Calculated properties

- CsMgTlTe2 in C2/m, No. 12, (010)-oriented surface, 9.4 Å thin film: r2SCAN E_vac − E_CBM 2.27 eV
- Fr2KYBr6 in Fm-3m, No. 225, (110)-oriented surface, 8.2 Å thin film: SG4 E_vac − E_CBM 1.98 eV
- HBiSe2O6 in Cc, No. 9, freestanding sheet, 1L: SCAN+rVV10 (remark: doubtful) E_vac − E_CBM 2.30 eV
- MgNiO3 in R-3, No. 148, (0001)-oriented surface, 9.0 Å thin film: PBEsol E_vac − E_CBM 6.23 eV
- CsAu2P in Cmcm, No. 63, (110)-oriented surface, 8.7 Å thin film: BLYP E_vac − E_CBM 2.32 eV
- ZrTiSnS6, neutral Sn on the Ti site (Sn_{Ti}) in a sheet, 36 atoms/cell: LDA E_vac − E_CBM 6.10 eV
- FrCrSe2 in R3m, No. 160, (11-20)-oriented surface, 7.7 Å thin film: revTPSS E_vac − E_CBM 2.16 eV
- BeTlCl3 in C2/m, No. 12, (001)-oriented surface, 10.5 Å thin film: HSE06 E_vac − E_CBM 2.39 eV